Calculated properties

K<sub>2</sub>ZnSnSe<sub>4</sub> [I-42m, #121]
functional: the study of doping limits (r2SCAN, against HSE06's band edges)
n-type pinning energy below the CBM: 1.17 eV

ZnInON [Pca2<sub>1</sub>, #29]
functional: the study of doping limits (r2SCAN+rVV10, against HSE06's band edges)
n-type pinning energy below the CBM: -1.03 eV
p-type doping limit relative to the valence band maximum: 1.36 eV

Pm2Se3 [Pnma]
functional: the study of doping limits (r2SCAN, against HSE06's band edges)
n-type pinning energy below the CBM: -1.51 eV
p-type doping limit relative to the valence band maximum: -0.17 eV

BeCdGe<sub>2</sub>As<sub>4</sub> [I-4, #82]
functional: the study of doping limits (r2SCAN, against HSE06's band edges)
n-type pinning energy below the CBM: 0.049 eV
p-type doping limit relative to the valence band maximum: -0.03 eV

GaSiO<sub>3</sub> [P-31m, #162]
functional: the study of doping limits (r2SCAN, against HSE06's band edges)
n-type pinning energy below the CBM: 1.81 eV
p-type doping limit relative to the valence band maximum: 0.71 eV

strontium thiogallate [Cccm, #66]
functional: the study of doping limits (r2SCAN+rVV10, against HSE06's band edges)
n-type pinning energy below the CBM: 0.53 eV
p-type doping limit relative to the valence band maximum: 0.49 eV

MgZn2Se3 [Cc]
functional: the study of doping limits (r2SCAN+rVV10, against HSE06's band edges)
n-type pinning energy below the CBM: -0.001 eV
p-type doping limit relative to the valence band maximum: -0.18 eV

Rb<sub>2</sub>AgPS<sub>4</sub> [P-1, #2]
functional: the study of doping limits (r2SCAN, against HSE06's band edges)
n-type pinning energy below the CBM: 1.66 eV
p-type doping limit relative to the valence band maximum: 0.28 eV

ordered PbTe<sub>0.5</sub>Se<sub>0.5</sub> [R-3m, #166]
functional: the study of doping limits (r2SCAN+rVV10, against HSE06's band edges)
n-type pinning energy below the CBM: -0.088 eV
p-type doping limit relative to the valence band maximum: -0.27 eV

Al<sub>2</sub>GeTe [I-42d, #122]
functional: the study of doping limits (r2SCAN+rVV10, against HSE06's band edges)
n-type pinning energy below the CBM: 0.263 eV
p-type doping limit relative to the valence band maximum: 0.22 eV

LiSrBi [Pnma, #62]
functional: the study of doping limits (r2SCAN, against HSE06's band edges)
n-type pinning energy below the CBM: -0.253 eV
p-type doping limit relative to the valence band maximum: -0.93 eV

HgCdSe2 [P-4m2]
functional: the study of doping limits (r2SCAN+rVV10, against HSE06's band edges)
n-type pinning energy below the CBM: -0.72 eV
p-type doping limit relative to the valence band maximum: 0.04 eV